Simulation summary

AgMgN (Pnma); vdW-DF-C09; DOS within ~0.4 eV of E<sub>F</sub>: 0.161 states/eV per atom
Co5Pd (Cm), neutral Co vacancy (site 4 of 5), 36-atom cell; DFT (PBEsol); DOS within ~0.4 eV of E<sub>F</sub>: 0.977 states/eV per atom; degree of spin polarisation around E<sub>F</sub>: -63.63 %; total magnetization of the cell: 51.28 μB; highest spin magnetic moment among all atomic sites: 1.825 μB
PtSeTe (P3m1); DFT (PBEsol); DOS within ~0.4 eV of E<sub>F</sub>: 0.325 states/eV per atom
Ta2N (P-31m), Sb substituting for Ta, 16.7% Sb; DFT (PBEsol); DOS within ~0.4 eV of E<sub>F</sub>: 0.368 states/eV per atom
CoNiSi<sub>4</sub> (R-3m); DFT-LDA; DOS within ~0.4 eV of E<sub>F</sub>: 0.206 states/eV per atom
P<sub>2</sub>SeS<sub>2</sub> (Cm); r2SCAN+D4 (remark: doubtful); DOS within ~0.4 eV of E<sub>F</sub>: 0.091 states/eV per atom
Cu<sub>3</sub>AsSe<sub>4</sub> (I-42m), W<sub>As</sub>, 1/4 substitution; DFT (PBE); DOS within ~0.4 eV of E<sub>F</sub>: 0.387 states/eV per atom
C15 Al<sub>2</sub>Ca, neutral V<sub>Al</sub>, 24-atom simulation cell; DFT (r2SCAN); DOS within ~0.4 eV of E<sub>F</sub>: 0.457 states/eV per atom